tetragonal LaRhSi3 in #107 was studied in LDA, where its average DOS within approximately ±0.2 eV of the Fermi level equals 0.358 states/eV per atom. rhombohedral TaMo6 in #166 (biaxially strained by -2% in the (0001) plane) was studied in r2SCAN+SOC, where its average DOS within approximately ±0.2 eV of the Fermi level equals 0.457 states/eV per atom, its E_strained − E_unstrained equals 16.35 meV/atom and its ⟨σ_∥⟩ (tension positive) equals -8.307 GPa. Within PBEsol, MoNi2 in Cmcm (on the lattice of MoRh2) is found to have an average DOS within approximately ±0.2 eV of the Fermi level of 0.975 states/eV per atom. Heusler MnCo2Si in #225 (biaxially strained by +4.5% in the (110) plane) was studied in r2SCAN+SOC, where its average DOS within approximately ±0.2 eV of the Fermi level equals 0.314 states/eV per atom, its largest local spin magnetic moment μ_spin equals 3.268 μB and its maximum absolute site-resolved orbital moment m_orb equals 0.020 μB. In experiments on unstrained MnCo2Si (Heusler, Fm-3m), the ordered moment is 3.57 μB (for Mn). Within rMS-RPBEl, orthorhombic Hf2ZrN in #65 is found to have an average DOS within approximately ±0.2 eV of the Fermi level of 0.423 states/eV per atom and a mean magnitude of the group velocity on the Fermi surface of 4.089 10⁵ m/s. Within rSCAN, tetragonal RuRh2 in #139 is found to have an average DOS within approximately ±0.2 eV of the Fermi level of 0.969 states/eV per atom and a mean magnitude of the group velocity on the Fermi surface of 5.455 10⁵ m/s. orthorhombic TiTaNb6 in #38 was studied in PBEsol, where its average DOS within approximately ±0.2 eV of the Fermi level equals 1.527 states/eV per atom. PdAu in P-3m1 was studied in r2SCAN+SOC, where its average DOS within approximately ±0.2 eV of the Fermi level equals 0.926 states/eV per atom and its mean magnitude of the group velocity on the Fermi surface equals 3.688 10⁵ m/s. Within vdW-DF-cx, ScHfN2 in P63/mmc is found to have an average DOS within approximately ±0.2 eV of the Fermi level of 0.285 states/eV per atom. hexagonal YCdGa in #186 (at 4 gigapascals) was studied in LDA (VWN), where its average DOS within approximately ±0.2 eV of the Fermi level equals 0.165 states/eV per atom. HfPdNiGa in F-43m was studied in vdW-DF2, where its average DOS within approximately ±0.2 eV of the Fermi level equals 0.694 states/eV per atom and its mean magnitude of the group velocity on the Fermi surface equals 4.133 10⁵ m/s. Within PBEsol, VGe2 in I4/mmm (+3.6% shear strain between [001] and [110]) is found to have an average DOS within approximately ±0.2 eV of the Fermi level of 0.428 states/eV per atom, a mean magnitude of the group velocity on the Fermi surface of 4.792 10⁵ m/s, an E_strained − E_unstrained of 8.996 meV/atom and a shear component of the stress tensor of 5.564 GPa. trigonal CV2 in #164 ([11-20] axis strained uniaxially by +2.4%) was studied in r2SCAN, where its average DOS within approximately ±0.2 eV of the Fermi level equals 0.467 states/eV per atom, its mean magnitude of the group velocity on the Fermi surface equals 3.607 10⁵ m/s, its E_strained − E_unstrained equals 3.161 meV/atom and its applied uniaxial stress (σ > 0 for tension) equals 3.213 GPa. Within HSE06, orthorhombic Sn2Si2CGe3 in #38 ([001] axis strained uniaxially by -4.5%) (remark: doubtful: the k-mesh, or the interpolation on it, may be too coarse) is found to have an average DOS within approximately ±0.2 eV of the Fermi level of 0.094 states/eV per atom. tetragonal BaAgGe3 in #107 was studied in HSE06, where its average DOS within approximately ±0.2 eV of the Fermi level equals 0.172 states/eV per atom. Within r2SCAN, cubic niobium nitride in #221 (fixed NbO cell) is found to have an average DOS within approximately ±0.2 eV of the Fermi level of 0.781 states/eV per atom. Within SG4, monoclinic W3TiN4 in #6 is found to have an average DOS within approximately ±0.2 eV of the Fermi level of 0.211 states/eV per atom. hexagonal Mo2P3 in #187 was studied in rev-vdW-DF2, where its average DOS within approximately ±0.2 eV of the Fermi level equals 0.235 states/eV per atom. rhombohedral Y3B2 in #166 was studied in HSE06+D3(BJ), where its average DOS within approximately ±0.2 eV of the Fermi level equals 0.750 states/eV per atom. Within rVV10, hexagonal WNbS2Se2 in #187 is found to have an average DOS within approximately ±0.2 eV of the Fermi level of 0.482 states/eV per atom. Within HSE06, cubic TiNbMoCu in #216 (biaxially strained by +1% in the (001) plane) is found to have an average DOS within approximately ±0.2 eV of the Fermi level of 0.762 states/eV per atom, a mean magnitude of the group velocity on the Fermi surface of 4.118 10⁵ m/s, an E_strained − E_unstrained of 1.643 meV/atom and a ⟨σ_∥⟩ (tension positive) of 1.917 GPa. Within TM, trigonal NbMoSe3Te in #156 (remark: doubtful: a missing or small moment may come from starting with too little spin, or none) is found to have an average DOS within approximately ±0.2 eV of the Fermi level of 0.602 states/eV per atom and a largest local spin magnetic moment μ_spin of 0.015 μB. tetragonal ordered Pd4Te0.5S0.5 in #81 (biaxially strained by -0.8% in the (001) plane) was studied in HSE06, where its average DOS within approximately ±0.2 eV of the Fermi level equals 0.337 states/eV per atom, its E_strained − E_unstrained equals 0.933 meV/atom and its ⟨σ_∥⟩ (tension positive) equals -1.190 GPa. hexagonal Ta4Pt3 in #191 was studied in HSE06, where its average DOS within approximately ±0.2 eV of the Fermi level equals 0.412 states/eV per atom. Within PBEsol, GdSnS in P4/nmm is found to have an average DOS within approximately ±0.2 eV of the Fermi level of 0.456 states/eV per atom, a DOS spin polarization near E_F of -9.73 %, an elastic tensor component C11 of 37.65 GPa, an elastic tensor component C12 of 36.94 GPa, an elastic tensor component C13 of 23.25 GPa and an elastic tensor component C33 of 83.85 GPa. Within HSE06, tetragonal TaPt6Al in #123 is found to have an average DOS within approximately ±0.2 eV of the Fermi level of 0.122 states/eV per atom. Within r2SCAN, hexagonal BaAgSn in #187 (remark: doubtful) is found to have an average DOS within approximately ±0.2 eV of the Fermi level of 0.470 states/eV per atom. Within HSE06, tetragonal Ba2SrAu in #123 is found to have an average DOS within approximately ±0.2 eV of the Fermi level of 0.952 states/eV per atom, a mean magnitude of the group velocity on the Fermi surface of 3.352 10⁵ m/s, a Voigt–Reuss–Hill shear modulus of 8.87 GPa, a VRH Young's modulus of 22.57 GPa, an elastic tensor component C11 of 36.53 GPa and an elastic tensor component C12 of 5.42 GPa. trigonal EuMn2P2 in #164 was studied in r2SCAN, where its average DOS within approximately ±0.2 eV of the Fermi level equals 0.793 states/eV per atom, its DOS spin polarization near E_F equals 35.15 % and its largest local spin magnetic moment μ_spin equals 6.845 μB. LaRuZn in P-6m2 was studied in optB88-vdW, where its average DOS within approximately ±0.2 eV of the Fermi level equals 0.622 states/eV per atom. NiCu2Sn2 in P-6m2 (+3.6% shear strain between [1-100] and [0001]) was studied in MS-PBEl, where its average DOS within approximately ±0.2 eV of the Fermi level equals 0.258 states/eV per atom. Within WC, tetragonal ditungsten boride in #140 (under biaxial strain of +1.5% in the (110) plane, other dimensions fixed) is found to have an average DOS within approximately ±0.2 eV of the Fermi level of 0.590 states/eV per atom.